Calculated properties

tetragonal Al4 Ga1 P5 (space group #119) | vdW-DF-C09 (remark: doubtful: it includes the strain energy of another functional's geometry) | formation energy -0.55 eV per atom
Hf3SnSe7Te (space group P3m1), +2.4% biaxial strain in the (0001) plane, other dimensions held | hybrid DFT (HSE06) (remark: doubtful: the average over energy may be far from the value at the Fermi level itself, and can even change the other way) | density of states within about 0.4 eV of the Fermi level 0.061 states/eV per atom
tetragonal Co2 Mn1 Ni9 (space group #123), at a pressure of 4 GPa | DFT (PBEsol) | elastic Debye temperature 532.7 K
cubic Ba2 O6 Ti1 W1 (space group #225) | hybrid DFT (HSE06) | density of states within about 0.2 eV of the Fermi level 0.249 states/eV per atom | shear modulus (Hill average) 102.1 GPa | Young's modulus (Hill average) 259.5 GPa | Poisson's ratio (Hill average) 0.270 | longitudinal speed of sound in a polycrystal 6.459 km/s | transverse speed of sound in a polycrystal 3.624 km/s
rhombohedral Cr1 Hg1 O2 (space group #166), +−+− spin arrangement | DFT (LDA) | computed band gap 0.00 eV
CuAu-type InGaP2 | DFT (LDA) | volume 22.2 Å³ per atom
tetragonal As1 Bi1 La2 (space group #123), at a pressure of 1 GPa | DFT (r2SCAN) | lattice constant a 4.528 Å | lattice constant c 6.409 Å | density 7.097 g/cm³ | mean distance to the nearest neighbour 3.202 Å | shortest distance from As to its first shell of neighbours 3.202 Å | longest distance from As to its first shell of neighbours 3.204 Å
tetragonal Pd2 Si3 Zr1 (space group #139) | DFT (LDA) | density of states within about 0.4 eV of the Fermi level 0.352 states/eV per atom